DFT results

Q: What does r2SCAN+rVV10 give for CsAsS3 (space group C2/m)?
A: The share of the positive part of the expansion at 300 K that modes with a negative Grüneisen parameter cancel, by r2SCAN is 1 %.